Simulation summary

HSE06 predicts that the (10-11) surface of AuAg4 (R-3m) (7.4 Å film) (remark: doubtful: it includes the strain energy of another functional's geometry) has a surface energy σ of 0.9 J m-2.
r2SCAN gives the (001) facet of Au6RhZr2 (C2/m, no. 12) (t_film = 12.5 Å) a surface energy σ of 1.6 J m-2.
PBEsol predicts that the (010) facet of Sn2InPd2RhY3 (Amm2, no. 38) (t_film = 6.6 Å) has a surface energy σ of 1.4 J m-2.
rVV10 predicts that the (101) facet of TlNi2Se2 (I4/mmm, no. 139) (t_film = 7.3 Å) (remark: doubtful: it includes the strain energy of another functional's geometry) has a surface energy σ of 0.6 J m-2.
PBEsol gives the (11-20) facet of Cu2YLaO4 (P-3m1, no. 164) (t_film = 5.5 Å) a surface energy σ of 0.9 J m-2.
HSE06 gives the (100) facet of InPt2Sc2 (P4/mbm, no. 127) (t_film = 11.3 Å) (remark: doubtful: it includes the strain energy of another functional's geometry) a surface energy σ of 1.5 J m-2.
PET-OMat-S (machine-learned potential) predicts that the (10-11) surface of Ir3Co2 (R-3m) (9.2 Å film) has a surface energy σ of 2.6 J m-2.
HSE06 gives the (010) facet of Ta4CN (C2/m, no. 12) (t_film = 4.6 Å) (remark: doubtful: it includes the strain energy of another functional's geometry) a surface energy σ of 3.4 J m-2.
BLYP+D3 gives the (11-20) surface of HgZn2Se2Te (P3m1) (8.4 Å film) (remark: doubtful: it includes the strain energy of another functional's geometry) a surface energy σ of 0.4 J m-2.
PBEsol predicts that the (100) facet of SnPt5 (C2/m, no. 12) (t_film = 4.2 Å) has a surface energy σ of 2.2 J m-2.
HSE06 predicts that the (100) surface of Ba3Ge4 (Immm) (10.6 Å film) (remark: doubtful: it includes the strain energy of another functional's geometry) has a surface energy σ of 0.4 J m-2.
r2SCAN predicts that the (100) surface of Ru2CoAl3 (P4/nmm) (4.1 Å film) (remark: doubtful: it includes the strain energy of another functional's geometry) has a surface energy σ of 2.4 J m-2.
r2SCAN+rVV10 predicts that the (010) facet of marcasite-type osmium ditelluride (t_film = 12.8 Å) (remark: doubtful: it includes the strain energy of another functional's geometry) has a surface energy σ of 1.4 J m-2.
HSE06 predicts that the (010) facet of ZnCd4S4Se (Imm2, no. 44) (t_film = 4.1 Å) has a surface energy σ of 0.3 J m-2.
HSE06 predicts that the (11-20) facet of Mo2C (dimolybdenum carbide) (R-3m, no. 166) (t_film = 5.9 Å) (remark: doubtful: it includes the strain energy of another functional's geometry) has a surface energy σ of 3.4 J m-2.
HSE06 predicts that the (10-10) surface of NiAs-type MgSe (P63/mmc) (10.0 Å film) has a surface energy σ of 0.6 J m-2.
HSE12s+SOC predicts that the (110) facet of InNbZr2 (P4/mmm, no. 123) (t_film = 5.0 Å) (remark: doubtful: it includes the strain energy of another functional's geometry) has a surface energy σ of 1.7 J m-2.
mBEEF predicts that the (100) surface of Hf2PdGe2 (P4/mbm) (13.1 Å film) (remark: doubtful: it includes the strain energy of another functional's geometry) has a surface energy σ of 1.9 J m-2.
PBEsol gives the (11-20) facet of TlRbS (P3m1, no. 156) (t_film = 8.6 Å) a surface energy σ of 0.2 J m-2.
LDA predicts that the (10-10) facet of Rh4TiMg3 (R-3m, no. 166) (t_film = 3.8 Å) (remark: doubtful: it includes the strain energy of another functional's geometry) has a surface energy σ of 2.3 J m-2.
LDA gives the (100) facet of AlAg2BO4 (I-4, no. 82) (t_film = 4.8 Å) (remark: doubtful: it includes the strain energy of another functional's geometry) a surface energy σ of 1.4 J m-2.
HSE12s gives the (110) facet of Ag7Pt3 (Pmm2, no. 25) (t_film = 9.2 Å) (remark: doubtful: it includes the strain energy of another functional's geometry) a surface energy σ of 0.9 J m-2.
BEEF-vdW predicts that the (001) facet of SnTi2 (Cmcm, no. 63) (t_film = 6.6 Å) (remark: doubtful: it includes the strain energy of another functional's geometry) has a surface energy σ of 1.6 J m-2.
MS1 gives the (10-10) surface of Ta2NbC3 (P-3m1) (5.4 Å film) (remark: doubtful: it includes the strain energy of another functional's geometry) a surface energy σ of 3.2 J m-2.